{"formula": "TaTiNi2Ge4", "sg": "P4mm, No. 99", "case": "at a pressure of 10 GPa", "xc": "PET-OMat-S (machine-learned potential)", "lowest zone-centre optic mode frequency (negative when imaginary) [cm⁻¹]": 95.84}
{"formula": "CoAl3", "sg": "Cmcm, No. 63", "xc": "r2SCAN", "near-Fermi-level density of states (DOS, window half-width ≈ 0.2 eV) [states/eV per atom]": 0.423}
{"formula": "SnGe5S2Te4", "sg": "Cm", "case": "-1% uniaxial strain along [100]", "xc": "HSE06", "mean atomic volume [A^3/atom]": 26.1}
{"formula": "Ti2CB", "sg": "P-3m1, No. 164", "xc": "LDA", "near-Fermi-level density of states (DOS, window half-width ≈ 0.4 eV) [states/eV per atom]": 0.362}
{"formula": "RbLiGeF6", "sg": "P312, No. 149", "xc": "PET-MAD-S 1.6 (machine-learned potential)", "mean atomic volume [A^3/atom]": 15.4}
{"formula": "YRu2P2", "sg": "I4/mmm, No. 139", "xc": "MS-PBEl", "formation energy per atom [eV per atom]": -1.03}
{"formula": "GaAl2As3", "sg": "C222, No. 21", "xc": "r2SCAN", "mean atomic volume [A^3/atom]": 22.8}
{"formula": "Ru4PtAl5", "sg": "P4/mmm", "xc": "PBEsol", "K0 [GPa]": 217}
{"formula": "Ca3Mg3Ge2O2", "sg": "Fmm2, No. 42", "xc": "MACE-MPA-0 (machine-learned potential)", "Debye temperature (elastic) [K]": 390.0}
{"formula": "CoRhPt4Al6", "sg": "I4/mmm, No. 139", "xc": "BEEF-vdW", "calculated bandgap [eV]": 0.00}
{"formula": "Ba2IrNiO6", "sg": "Fm-3m, No. 225", "xc": "HSE06", "remark": "without LO-TO splitting", "highest Γ-point phonon frequency [cm⁻¹]": 761}
{"formula": "Ca2O2Cl3", "sg": "C2/m, No. 12", "case": "-1% uniaxial strain parallel to [100]", "xc": "HSE06", "mean atomic volume [A^3/atom]": 23.0}